ThAs2O7 (C2/c) / PBE / magnetic moment per atom: 0.00 μB/atom
hexagonal RbPbVO4 (P63) / r2SCAN / magnetic moment per atom: 0.00 μB/atom
Mn3VF8 (Cmmm) / r²SCAN+U / magnetic moment per atom: 0.17 μB/atom
orthorhombic Ba2Ge (Pnma) / HSE06 / magnetic moment per atom: 0.00 μB/atom
monoclinic MnReO4 (Cm) / r2SCAN / magnetic moment per atom: 0.00 μB/atom
tetragonal Sc4AlAs (I422) / r2SCAN / magnetic moment per atom: 0.00 μB/atom
triclinic C2H3N2S2 (P1) / r²SCAN+D3 / magnetic moment per atom: 0.00 μB/atom
orthorhombic TlYF6 (Amm2) / optB86b-vdW / magnetic moment per atom: 0.00 μB/atom
monoclinic Lu2I2Br (C2/m) / r²SCAN+D4 / magnetic moment per atom: 0.00 μB/atom
orthorhombic ScWO4 (Pnc2) / r²SCAN+U / magnetic moment per atom: 0.00 μB/atom
orthorhombic LiMnFeO4 (Pmn21) / r²SCAN+U / magnetic moment per atom: 0.00 μB/atom
rhombohedral RbSnCl3 (R3c) / HSEsol / magnetic moment per atom: 0.00 μB/atom
Mg2Be5Se2I10 (P1) / r2SCAN / magnetic moment per atom: 0.00 μB/atom
tetragonal BaBiO2Br (I41/amd) / r²SCAN+rVV10 / magnetic moment per atom: 0.00 μB/atom
trigonal Cs2Zr(PO4)2 (P-3m1) / r²SCAN+rVV10 / magnetic moment per atom: 0.00 μB/atom
hexagonal Rb2Te (P6222) / r²SCAN+rVV10 / magnetic moment per atom: 0.00 μB/atom
rhombohedral SmRh3 (R-3m) / PBE (remark: 4f moments left out) / magnetic moment per atom: 0.00 μB/atom
Cu3Au-type MnPd3 / r2SCAN / magnetic moment per atom: 1.25 μB/atom
rhombohedral PbGeTe2 (R3m) / r2SCAN / magnetic moment per atom: 0.00 μB/atom
triclinic Ga6P7H3 (P1) / r2SCAN / magnetic moment per atom: 0.00 μB/atom
tetragonal KMgO6(O2) (I-4c2) / r2SCAN / magnetic moment per atom: 0.10 μB/atom
cubic Sr3PCl3 (Pm-3m) / r2SCAN / magnetic moment per atom: 0.00 μB/atom
Gd2Pd2Tl (P4/mbm) / r2SCAN / magnetic moment per atom: 0.00 μB/atom
rhombohedral U2Ir3Zn14 (R-3m) / PBE / magnetic moment per atom: 0.00 μB/atom
tetragonal Te (I4/mmm) / PBE / magnetic moment per atom: 0.00 μB/atom
orthorhombic Ca2Cu2In (Immm) / r2SCAN / magnetic moment per atom: 0.00 μB/atom
triclinic RbIrF7 (P-1) / r2SCAN / magnetic moment per atom: 0.33 μB/atom
cubic He2MnMoF6 (Fm-3m) / r2SCAN / magnetic moment per atom: 0.30 μB/atom
rhombohedral ordered K0.5Li0.5FeO2 (R3) / r2SCAN / magnetic moment per atom: 0.00 μB/atom
rhombohedral Rb4Co3I12 (R-3m) / r²SCAN+U+rVV10 (remark: the magnetic order is undecided) / magnetic moment per atom: 0.00 μB/atom
rhombohedral Dy4Ir7Sn6 (R-3m) / r2SCAN (remark: 4f moments left out) / magnetic moment per atom: 0.00 μB/atom
tetragonal ThMn2B2 (I4/mmm) / r2SCAN (remark: the magnetic order is undecided) / magnetic moment per atom: 0.76 μB/atom